Formula, Space group, Method, Plasma energy [eV], r.m.s. Fermi speed [×10⁵ m/s], λ × ρ0 [×10⁻¹⁶ Ω m²], min. plasma freq. [eV], Maximum plasma frequency [eV], Product of resistivity and electron mean free path along the most favourable axis [×10⁻¹⁶ Ω m²]
HfPdIn5, "P4/mmm, tetragonal", DFT-r2SCAN, 4.84, 7.65, 17.2, 3.68, 5.33, 14.8
NpAsTe, "P21/m, monoclinic", r2SCAN+rVV10, 2.08, 3.99, 51.9, 0.96, 2.71, 36.3
TiW4B6, Cmmm, DFT-r2SCAN, 5.44, 5.79, 10.4, 4.65, 5.84, 8.76
Ta2CrSi6, C222, DFT-r2SCAN, 1.74, 3.31, 56.4, 1.51, 1.92, 47.0
AuGa2Se4, "P-42m, tetragonal", r2SCAN+rVV10, 2.65, 3.63, 26.7, 1.24, 3.13, 20.0
Cu3OF5, "P21, monoclinic", DFT-r2SCAN, 0.36, 0.89, 365, 0.19, 0.55, 172
YPdPtAg, "Pmmm, orthorhombic", DFT-r2SCAN, 3.56, 6.92, 31.0, 3.40, 3.71, 29.2
V4W2Al3, "P-1, triclinic", DFT-r2SCAN, 3.00, 3.03, 18.1, 2.62, 3.31, 15.0